DFT results

orthorhombic KCNS, +3% uniaxial strain along [100], other dimensions held by LDA => E_strain 2.317 meV atom⁻¹, uniaxial stress (+ tensile, − compressive) 1.283 GPa
TaC (P-62m), -2% biaxial strain in the (10-10) plane by MACE-MPA-0 (machine-learned potential) => E_strain 10.12 meV atom⁻¹, average in-plane normal stress (+ tensile, − compressive) -6.684 GPa
Cu2CdHfSe4 (No. 121), +1% uniaxial strain along [001], other dimensions held by MACE-MPA-0 (machine-learned potential) => E_strain 0.550 meV atom⁻¹, uniaxial stress (+ tensile, − compressive) 0.694 GPa
Zr8Fe3Pt (No. 21), +3.6% shear strain between [001] and [010] by MACE-MPA-0 (machine-learned potential) => E_strain 1.704 meV atom⁻¹, shear component of the stress tensor 0.796 GPa
chalcopyrite MgSiN2 (I-42d), +2.4% biaxial strain in the (001) plane, other dimensions held by PBEsol => E_strain 14.52 meV atom⁻¹, average in-plane normal stress (+ tensile, − compressive) 8.867 GPa
Pt7Ge (No. 225), +2% uniaxial strain along [110], other dimensions held by PET-OMat-S (machine-learned potential) => E_strain 5.027 meV atom⁻¹, uniaxial stress (+ tensile, − compressive) 4.809 GPa
ThZrTiO6 (No. 8), +1.6% uniaxial strain along [100], other dimensions held by MACE-MPA-0 (machine-learned potential) => E_strain 2.425 meV atom⁻¹, uniaxial stress (+ tensile, − compressive) 3.360 GPa
In2Al4P3Sb3 (No. 156), -1% biaxial strain in the (0001) plane by PBEsol => E_strain 2.347 meV atom⁻¹, average in-plane normal stress (+ tensile, − compressive) -1.269 GPa
Al2NP (No. 160), +0.8% biaxial strain in the (10-10) plane by PET-MAD-S 1.6+D3(BJ) (machine-learned potential) => E_strain 1.655 meV atom⁻¹, average in-plane normal stress (+ tensile, − compressive) 2.181 GPa
Cu2AuGaSe4 (No. 121), +1% biaxial strain in the (100) plane by PBEsol => E_strain 0.275 meV atom⁻¹, average in-plane normal stress (+ tensile, − compressive) 0.258 GPa
Al7As4Sb3 (No. 146), +2.4% uniaxial strain along [0001] by MACE-MPA-0 (machine-learned potential) => E_strain 4.513 meV atom⁻¹, uniaxial stress (+ tensile, − compressive) 2.309 GPa
CaGeO3 wollastonite (No. 2), +0.8% biaxial strain in the (001) plane by r2SCAN => E_strain 0.774 meV atom⁻¹, average in-plane normal stress (+ tensile, − compressive) 1.351 GPa
Cd3Hg2SSe4 (No. 160), +2% uniaxial strain along [0001] by MS-PBEl => E_strain 1.979 meV atom⁻¹, uniaxial stress (+ tensile, − compressive) 1.209 GPa
Ni2CuSn (Fm-3m), +1.5% uniaxial strain along [001], other dimensions held by SevenNet-l3i5 (machine-learned potential) => E_strain 1.318 meV atom⁻¹, uniaxial stress (+ tensile, − compressive) 2.063 GPa
Ru4NiAl5 (No. 12), +1.5% uniaxial strain along [010] by PET-MAD-S 1.6 (machine-learned potential) => E_strain 2.599 meV atom⁻¹, uniaxial stress (+ tensile, − compressive) 4.366 GPa
WAs2 (No. 12), +0.8% biaxial strain in the (001) plane by PET-OMAD-S (machine-learned potential) => E_strain 1.514 meV atom⁻¹, average in-plane normal stress (+ tensile, − compressive) 1.801 GPa
α-Ga2O3 (R-3c), -2.4% biaxial strain in the (10-10) plane by PBEsol => E_strain 13.57 meV atom⁻¹, average in-plane normal stress (+ tensile, − compressive) -9.171 GPa
body-centered cubic W, -0.5% uniaxial strain along [110] by GFN1-xTB (tight binding) => E_strain 0.461 meV atom⁻¹, uniaxial stress (+ tensile, − compressive) -1.839 GPa
C12H12N2Te2 (No. 2), -1.5% uniaxial strain along [001] by PET-OMAD-S+D3(BJ) (machine-learned potential) => E_strain 0.107 meV atom⁻¹, uniaxial stress (+ tensile, − compressive) -0.202 GPa
TaCo (No. 221), -3% biaxial strain in the (001) plane, other dimensions held by HSE06 (remark: not the ground state; doubtful) => E_strain 42.40 meV atom⁻¹, average in-plane normal stress (+ tensile, − compressive) -16.55 GPa
Sr3Ca5Ni2S12 (No. 155), -1.6% biaxial strain in the (11-20) plane by PET-OMAD-S (machine-learned potential) => E_strain 3.209 meV atom⁻¹, average in-plane normal stress (+ tensile, − compressive) -1.561 GPa
NaTiSe4 (P21/c), +3% biaxial strain in the (010) plane by r2SCAN => E_strain 7.385 meV atom⁻¹, average in-plane normal stress (+ tensile, − compressive) 1.531 GPa
ZrSnSi2O8 (No. 82), -1.5% biaxial strain in the (001) plane by SevenNet-0 (machine-learned potential) => E_strain 5.713 meV atom⁻¹, average in-plane normal stress (+ tensile, − compressive) -6.057 GPa
cubic TiS2 (Fd-3m), -2.4% uniaxial strain along [001] by r2SCAN => E_strain 2.420 meV atom⁻¹, uniaxial stress (+ tensile, − compressive) -1.482 GPa
CdHg3S4 (No. 215), +3% biaxial strain in the (110) plane, other dimensions held by PBEsol => E_strain 17.37 meV atom⁻¹, average in-plane normal stress (+ tensile, − compressive) 3.557 GPa
K2SI3Br3 (No. 42), +0.8% biaxial strain in the (001) plane by PBEsol => E_strain 0.202 meV atom⁻¹, average in-plane normal stress (+ tensile, − compressive) 0.132 GPa
orthorhombic Mo2C, +1% biaxial strain in the (100) plane by MACE-MPA-0 (machine-learned potential) => E_strain 3.005 meV atom⁻¹, average in-plane normal stress (+ tensile, − compressive) 3.842 GPa
CsCaSbCl6 (No. 149), +1% biaxial strain in the (0001) plane by optB88-vdW => E_strain 0.536 meV atom⁻¹, average in-plane normal stress (+ tensile, − compressive) 0.252 GPa
AlNbO4 (No. 18), +1% biaxial strain in the (100) plane, other dimensions held by PBEsol => E_strain 2.757 meV atom⁻¹, average in-plane normal stress (+ tensile, − compressive) 4.821 GPa
Hf3IrPdIn3 (P-6), +2% biaxial strain in the (11-20) plane, other dimensions held by r2SCAN (remark: doubtful) => E_strain 13.33 meV atom⁻¹
Hg5S2Te3 (No. 119), +3.38% shear strain between [001] and [110] by PET-OMat-S (machine-learned potential) => E_strain 1.900 meV atom⁻¹, shear component of the stress tensor 0.548 GPa
CrPt5 (No. 123), -1% biaxial strain in the (001) plane by vdW-DF2 (remark: doubtful) => E_strain 2.695 meV atom⁻¹, average in-plane normal stress (+ tensile, − compressive) -2.818 GPa